First-principles data

Crystal & Space group & Case & expt. & Theory & Remark & Magnetic moment [μB/atom] \\
\hline
monoclinic Ti2Fe2O7 & C2/m & - & - & PBE+U & - & 0.0 \\
MgLa4Ni & F-43m & - & - & GGA-PBE & - & 0.0 \\
L21 AlPt2Mn & - & in the MnAu2Al lattice & - & r²SCAN & - & 1.1 \\
TiReFeIr & P4mm & - & - & DFT-LDA & doubtful & 0.2 \\
trigonal CuMn2SSe2 & P3m1 & - & - & DFT-LDA & - & 1.3 \\
orthorhombic Ni5Pt4Fe2Mn & Pmm2 & +2% equibiaxial strain in (100), other strain components zero & - & DFT-LDA & - & 1.2 \\
hexagonal VBaSe3 & - & ↑↓↑↓ spin stacking of (0001) planes & - & MS2 & - & 0.0 \\
R-phase FeBiO3 & - & - & FeBiO3 (perovskite): saturation moment per atom 0.01 μB (in a saturating field, 5 K, weak ferromagnetism of canted antiferromagnet, epitaxial film, SQUID magnetometry) & WC & - & 0.0 \\
hexagonal FeCa3N3 & P6_3/m & biaxially strained by +1% in the (0001) plane & - & AM05 & - & 0.0 \\
tetragonal Ni3Co3FeMn & P-4m2 & +3.6% equibiaxial strain in (001), other strain components zero & - & GGA-PBEsol & - & 1.5 \\
orthorhombic NbVO4 & Cmmm & -3% strain along [100], no Poisson relaxation & - & GGA-PBEsol & - & 0.3 \\
tetragonal InFeMo & I4mm & - & - & GGA-PBE & - & 0.5 \\